According to r2SCAN0, a Hf atom occupying a Ti lattice site (site 1 of 3) in Ti$_5$Pt$_5$Ge$_2$Si$_3$ (Imm2) (site fraction 1/10) has a computed largest E$_g$ near the Fermi energy of 2.566 eV and a computed occupied-unoccupied gap of 2.566 eV.

According to PBEsol, a Se atom occupying a Cl lattice site in KClF$_6$ (R$\bar{3}$) (site fraction 1/4) (remark: doubtful) has a computed largest E$_g$ near the Fermi energy of 1.567 eV.

At the HSE06 level, a Ge atom occupying a Ga lattice site in AgZn$_2$GaSe$_4$ (Pm) (site fraction 1/4) (remark: doubtful: the moment doesn't fit the electron count, so bands are partly filled on this k-mesh) shows a computed largest E$_g$ near the Fermi energy of 0.742 eV, a computed occupied-unoccupied gap of 0.000 eV, a total magnetic moment per cell of 0.750 μB and a maximum local spin moment of 0.131 μB.

At the HSE06 level, RbSbS$_2$ (P$\bar{1}$) shows a computed largest E$_g$ near the Fermi energy of 2.534 eV and a computed occupied-unoccupied gap of 2.534 eV.

According to HSE06, a neutral O vacancy (next to 1 Rh and 2 Ta) in RhTaO$_4$ (P2/c) (48-atom supercell) has a computed largest E$_g$ near the Fermi energy of 1.421 eV and a computed occupied-unoccupied gap of 1.421 eV.

According to B3LYP, Sn$_2$Pt$_2$S$_7$Te (Cm) has a computed largest E$_g$ near the Fermi energy of 1.618 eV and a computed occupied-unoccupied gap of 1.618 eV.

At the HSE06 level, ordered Ga$_{0.5}$Al$_{0.5}$As (P3m1) shows a computed largest E$_g$ near the Fermi energy of 1.706 eV and a computed occupied-unoccupied gap of 1.706 eV.

At the HSE06 level, Se substituting for S (next to 4 Zn) in MgZn5S3Te3 (P3m1) (1 in 9) shows a computed largest E$_g$ near the Fermi energy of 1.457 eV and a computed occupied-unoccupied gap of 1.457 eV.